the gas-phase protolysis Ga(C2H5)2(CH3O) + CH3OH → Ga(C2H5)(CH3O)2 + C2H6 by r2SCAN-D4//ωB97X-D3(BJ) => enthalpy of reaction at 298 K -83.3 kJ/mol